First-principles data

* Li2Ta5Os3Ir3Al2Sn3 (31-1) surface [C2, monoclinic]: DFT-r2SCAN (remark: may be polar) specific surface energy 2.21 J/m²
* Co2NiGe3 [Pnma, orthorhombic]: DFT-r2SCAN bulk elastic modulus 153 GPa
* Cu2VI5 [Cm, monoclinic]: DFT-r2SCAN volume 32.0 Å³ per atom
* Ta3VP4 [P63/mmc], (10-10) surface: DFT-r2SCAN specific surface energy 2.33 J/m²
* LiIn5Se4S4 [P-42m, tetragonal], neutral indium vacancy (VIn): r²SCAN+rVV10 ΔM_tot per vacancy 1 μB
* Hf4Pd7Zn4 [P-43m, cubic]: DFT-r2SCAN enthalpy of formation -0.59 eV per atom
* half-Heusler TiRhSn: DFT-r2SCAN shear modulus of elasticity 34 GPa, modulus of elasticity 95 GPa
* NaLiCa2Lu2Si2O8F4 [I41/acd, tetragonal]: PBE0 volume 12.5 Å³ per atom
* Cd15PdTe15 [Pc]: DFT-HSE06 computed bandgap energy 1.08 eV
* MnRuGa2 [I4/mmm, tetragonal]: DFT-r2SCAN enthalpy of formation -0.31 eV per atom
* Y2ThRu [Pnma, orthorhombic]: DFT-r2SCAN theoretical density 7.58 g/cm³, decomposition energy (negative if stable) -41 meV per atom, crystal binding energy relative to isolated atoms 5.48 eV per atom, density of states at the Fermi level 0.86 per eV per atom
* PdCu6Au6Zn3 [P4/mmm, tetragonal]: DFT-r2SCAN bulk elastic modulus 151 GPa
* MgCrO4 [C2/m], (110) surface, no spin: r²SCAN+rVV10 valence band maximum below the vacuum level 7.21 eV
* Pr3Nd2Pt2Bi [I-42m]: DFT-r2SCAN volume 29.1 Å³ per atom
* Ni3Pt3GeSi2 (10-11) surface [P-62m, hexagonal], spin-restricted: DFT-r2SCAN vacuum work function 4.86 eV
* Sr5N3 [C2/m, monoclinic]: r²SCAN+rVV10 decomposition energy (negative if stable) 51 meV per atom, density of states at the Fermi level 0.24 per eV per atom